DFT results

Within r2SCAN, a B antisite on the N site paired with a C-on-N substitution in h-BN (at the measured lattice, charge +1) (remark: such values missed their lab check, which had only other elements) is found to have an initial-state B 1s BE shift vs. pristine bulk (one atom, 3.9 Å from defect center) of 1.07 eV and an initial-state B 1s BE shift vs. pristine bulk (one atom, 4.0 Å from defect center) of 1.19 eV.